First-principles data

the gas-phase dissociative electron attachment e⁻ + TeH(OSiMe3) → Te(OSiMe3)⁻ + H
functional: CCSD(T)//ωB97X-D3(BJ)
remark: not checked against measurements
thermochemical reaction threshold ΔE(0 K): 0.55 eV

the gas-phase ion-pair formation e⁻ + Se(SiH3) → Se⁻ + SiH3⁺ + e⁻
functional: r2SCAN-D4//ωB97X-D3(BJ)
remark: not checked against measurements
thermochemical reaction threshold ΔE(0 K): 9.44 eV

F⁻ production by DEA to gas-phase InHFCl with InHCl as the neutral fragment
functional: r2SCAN-D4//ωB97X-D3(BJ)
remark: not checked against measurements
thermochemical reaction threshold ΔE(0 K): 1.44 eV

gas-phase dissociative ionization e⁻ + GaMe(OEt) → GaMe + OEt⁺ (rearranged) + 2 e⁻
functional: ωB97M-V//ωB97X-D3(BJ)
remark: not checked against measurements
thermochemical reaction threshold ΔE(0 K): 8.44 eV